crystal	case	method	remark	result
m-hafnium(IV) oxide	pair made of a C-on-O substitution and the H interstitial, O site with Hf coordination number 4 and average bond distance 2.20 Å, supercell moment 1 μB for charge -2, 0 μB for charge -3	r²SCAN	one charge is never the lowest (negative U); the pair isn't bound at some charges; such barriers missed their lab check, and real ones can be far lower	classical electron capture barrier at charge -2 from the configuration coordinate diagram 0.41 eV; nonradiative electron capture barrier in the Marcus approximation, charge state -2 before capture 0.42 eV
gallium mononitride	Nb-on-Ga substitution, total magnetic moment 1 μB for q = +1 and 2 μB for q = 0	HISS	such barriers missed their lab check, and real ones can be far lower	classical electron capture barrier at charge +1 from the configuration coordinate diagram 0.00 eV; nonradiative electron capture barrier in the Marcus approximation, charge state +1 before capture 0.00 eV; activation barrier for capture of a hole at charge 0, Marcus model 2.41 eV